Computed values

We ran r2SCAN with HSE06 band edges on a H interstitial defect (H_i) in Ca(SCN)2 (C2/c, No. 15) (growth conditions giving the lowest defect formation energy) and found that its defect formation energy at mid-gap is 1.81 eV.
When the complex formed by an As substitutional on Si and a F interstitial defect (As_Si–F_i) in quartz (SiO2) (P3221, No. 154) is calculated with DFT-HSE06 (remark: the host may rearrange around As_Si–F_i(-2)), the metastable (-1/-2) level relative to the valence band maximum is 5.41 eV and the metastable (-1/-2) level's depth below the conduction band minimum is 2.38 eV.